Calculated properties

| compound | system | functional | remark | Bader charge of Hf (ground state) [e] | Bader charge of Hf (with the core hole, counting its charge) [e] |
|---|---|---|---|---|---|
| amorphous HfO2 surface with OH at an areal density of 6.7 nm⁻² | surface Hf atom (bonded to 6 O, and to Cl of the adsorbate; 1.4 Å below the adsorbate-free surface's top heavy atom) beside reacted MoOCl4 (split into Cl3MoO (on O) and Cl (on Hf)), areal coverage of 0.84 per square nanometer | r2SCAN on r2SCAN+rVV10 geometries | one small patch, and a learned potential made the glass; other products may be lower | 2.65 | 2.77 |